compound  space group  case  functional  remark  result
Hf₀.₅Zr₀.₅O₂:(Mg,Ta) in the polar Pca2₁ phase, on 3.12% and 6.25% of cation sites respectively  -  zero stress, single Zr₁₅Hf₁₄Ta₂MgO₆₄ SQS, lowest-energy unconstrained switching path found, 32 f.u. reversed  PBEsol  not checked against measurements  energy barrier for polarization reversal 49.8 meV per formula unit
aqueous reaction ZrF₃-OSi(OH)₃ + H₃PO₄ (Zr–O cleavage, Zr silicate cluster model)  -  3 additional explicit H₂O, etchant at 1 mol L⁻¹, path starting with binding of the new group at the metal center  LC-ωPBE-D3(BJ)/SMD//B3LYP-D4  this method missed its lab check; includes the metal's uptake of water; the metal may hold too few waters; forms with a further bridge, which can be much lower, were left out  free energy of the product complex with respect to the isolated reactants at 25 °C -80.4 kJ mol⁻¹
amorphous In-Ga-Zn oxide (In:Ga:Zn = 5:1:3)  -  O atom (bonded to 3 In at 2.06 to 2.13 Å), defect-free, quenched sample 6  r²SCAN  such values missed their lab check; a learned potential made the glass  ¹⁷O quadrupolar coupling constant C_Q 4.92 MHz; ηQ 0.25
h-BN  P63/mmc  C on B's site next to N on B's site, at the measured lattice, charge 0, spin 1/2, about C1 symmetry, nucleus: C with 3 N at 1.28 to 1.42 Å, part of the defect, 2.89 Å from the atom with the most spin  HSE06  -  A_iso(¹³C) 4.49 MHz; dipolar part of the ¹³C hyperfine interaction, (A∥ − A_iso)/2 3.59 MHz; spin density integrated over the atom's Voronoi cell 0.032 electrons; s-projected spin magnetization within the atom's PAW sphere 0.001 electrons; Np↑ − Np↓ in the atom's PAW sphere 0.019 electrons
3C-silicon carbide  F4̄3m  Al_Si-B_C associate, lowest-energy configuration for each charge state  HSE06  not checked against measurements  relaxation volume ΔV_rel of the -1 charge state, Fermi energy at the valence band edge 8.5 Å^3; relaxation volume of the defect with charge -1, electron chemical potential at the CBM 8.9 Å^3; rate of change of the formation energy with equibiaxial tensile strain in (001), charge -1, Fermi level at the top of the valence band -163 meV/%; dE_f/dε for uniaxial stress ∥ [110] (ε > 0 in tension, q = -1, EF = E_VBM, min. over orientations) -114 meV/%; max ∂E_form/∂ε for [110] uniaxial stress, tension positive, maximum taken over orientations, charge state q = -1, εF = VBM -58 meV/%
gas-phase ligand exchange Rh(Me-amd)(CO)2 + SiH2Cl2 → RhCl(CO)2 + SiH2ClN(C(CH3)(NCH3))(CH3)  -  Me-amd: N,N'-dimethylacetamidinate  ωB97M-V//ωB97X-D3(BJ)  -  Eckart tunneling correction factor for the highest transition state at 100 °C 1; Eckart tunneling correction factor for the highest transition state at 200 °C 1; Eckart tunneling correction factor for the highest transition state at 300 °C 1; Eckart tunneling correction factor for the highest transition state at 400 °C 1
Ge (Fd-3m) with Be on 0.781% of the Ge sites (3.4×10²⁰ cm⁻³)  -  periodic array of neutral dopants, at the undoped r2SCAN lattice, no spin-orbit coupling, conduction band edge taken at L  TASK on r2SCAN geometries  not checked against measurements  energy of the Γ valley above the CBM (undoped) -0.077 eV; Δ(EΓ − Ec) of the Γ conduction valley on doping 0.017 eV; energy separation of the Δ valley at 0.81 ΓX from the conduction band edge in the undoped material 0.439 eV; dopant-induced change in the offset from the band edge of the conduction valley at 0.81 of the Γ–X line -0.007 eV
amorphous mixed oxide of indium, gallium and zinc in the atomic proportions 2:1:2  -  O atom (bonded to 2 In, 1 Ga and 1 Zn; 2.68 Å from the defect) at interstitial H (charge -1; as a hydroxyl; nearest metals Zn at 2.4 Å, In at 2.5 Å, Zn at 2.7 Å, In at 2.9 Å and In at 3.0 Å)  HSE06 on r2SCAN geometries  such values missed their lab check; a learned potential made the glass; it may ionize in a larger cell; metals trap two of the electrons, and in HSE06 such forms are almost never as stable as charge +1  ¹⁷O quadrupolar coupling constant C_Q 1.72 MHz